Calculated properties

r2SCAN meta-GGA gives VMo5 (Cmmm) a shear modulus G of 117 GPa, a Young's modulus of 307 GPa, a Poisson's coefficient ν of 0.30, a density of 9.65 g/cc, a hydrostatic bulk modulus of 262 GPa and a universal anisotropic index of 0.35.
r2SCAN meta-GGA predicts that hexagonal intermetallic Pd2AuZn6 (P-62m, no. 189) has a shear modulus G of 26.9 GPa, a Young's modulus of 75.4 GPa, a Poisson's coefficient ν of 0.40, a density of 10.1 g/cc, a hydrostatic bulk modulus of 122 GPa and a universal anisotropic index of 0.43.
r2SCAN meta-GGA predicts that monoclinic ZnAgAsS3 (Cc, no. 9) has a shear modulus G of 22.7 GPa, a Young's modulus of 58.6 GPa, a Poisson's coefficient ν of 0.29, a density of 4.54 g/cc, a hydrostatic bulk modulus of 45.4 GPa and a universal anisotropic index of 0.88.
r2SCAN meta-GGA gives rhombohedral intermetallic Ba3Mg7Zn2 (R-3m, no. 166) a shear modulus G of 8.9 GPa, a Young's modulus of 24.1 GPa, a Poisson's coefficient ν of 0.35, a density of 3.33 g/cc, a hydrostatic bulk modulus of 26.8 GPa and a universal anisotropic index of 7.7.
r2SCAN+rVV10 predicts that orthorhombic Au2BaGeSe4 (I222, no. 23) has a shear modulus G of 10.4 GPa, a Young's modulus of 28.4 GPa, a Poisson's coefficient ν of 0.36, a density of 6.94 g/cc, a hydrostatic bulk modulus of 32.5 GPa and a universal anisotropic index of 2.0.
r2SCAN meta-GGA gives cubic indium chromium selenide InCr2Se4 (Fd-3m, no. 227) a shear modulus G of 20.4 GPa, a Young's modulus of 55.6 GPa, a Poisson's coefficient ν of 0.36, a density of 5.45 g/cc, a hydrostatic bulk modulus of 68.2 GPa and a universal anisotropic index of 1.9.
r2SCAN meta-GGA gives CuAl5 (P4/mmm) a shear modulus G of 41.5 GPa, a Young's modulus of 110 GPa, a Poisson's coefficient ν of 0.32, a density of 3.65 g/cc, a hydrostatic bulk modulus of 103 GPa and a universal anisotropic index of 0.13.
r2SCAN meta-GGA gives SrPd3Al5 (Cmcm) a shear modulus G of 38.8 GPa, a Young's modulus of 102 GPa, a Poisson's coefficient ν of 0.32, a density of 5.31 g/cc, a hydrostatic bulk modulus of 94.5 GPa and a universal anisotropic index of 0.85.
r2SCAN meta-GGA predicts that tetragonal intermetallic MgRuSn (I4mm, no. 107) has a shear modulus G of 79.4 GPa, a Young's modulus of 194 GPa, a Poisson's coefficient ν of 0.22, a density of 7.90 g/cc, a hydrostatic bulk modulus of 114 GPa and a universal anisotropic index of 0.69.
r2SCAN meta-GGA gives orthorhombic calcium iron arsenide CaFe4As3 (Pnma, no. 62) a shear modulus G of 40.4 GPa, a Young's modulus of 102 GPa, a Poisson's coefficient ν of 0.27, a density of 6.11 g/cc, a hydrostatic bulk modulus of 73.4 GPa and a universal anisotropic index of 0.42.
r2SCAN meta-GGA predicts that orthorhombic intermetallic Y6Ru5Ag (Immm, no. 71) has a shear modulus G of 45.5 GPa, a Young's modulus of 120 GPa, a Poisson's coefficient ν of 0.32, a density of 7.89 g/cc, a hydrostatic bulk modulus of 110 GPa and a universal anisotropic index of 0.23.
r2SCAN meta-GGA gives double perovskite InCa2SbO6 a shear modulus G of 79.6 GPa, a Young's modulus of 204 GPa, a Poisson's coefficient ν of 0.28, a density of 5.49 g/cc, a hydrostatic bulk modulus of 157 GPa and a universal anisotropic index of 0.07.
r2SCAN meta-GGA gives orthorhombic uranium molybdenum boride UMoB4 (Cmmm, no. 65) a shear modulus G of 204 GPa, a Young's modulus of 473 GPa, a Poisson's coefficient ν of 0.16, a density of 9.89 g/cc, a hydrostatic bulk modulus of 232 GPa and a universal anisotropic index of 0.22.
r2SCAN meta-GGA predicts that ScCuIn (P-62m) has a shear modulus G of 51.8 GPa, a Young's modulus of 131 GPa, a Poisson's coefficient ν of 0.27, a density of 6.71 g/cc, a hydrostatic bulk modulus of 93.1 GPa and a universal anisotropic index of 1.8.
r2SCAN+rVV10 predicts that tetragonal lanthanum scandium bismuth phosphide La2Sc2Bi2P (I4/mmm, no. 139) has a shear modulus G of 34.8 GPa, a Young's modulus of 88.4 GPa, a Poisson's coefficient ν of 0.27, a density of 6.81 g/cc, a hydrostatic bulk modulus of 64.3 GPa and a universal anisotropic index of 1.8.
r2SCAN meta-GGA gives tetragonal yttrium indium silicide Y11In6Si4 (I4/mmm, no. 139) a shear modulus G of 44.7 GPa, a Young's modulus of 111 GPa, a Poisson's coefficient ν of 0.24, a density of 5.52 g/cc, a hydrostatic bulk modulus of 69.8 GPa and a universal anisotropic index of 0.05.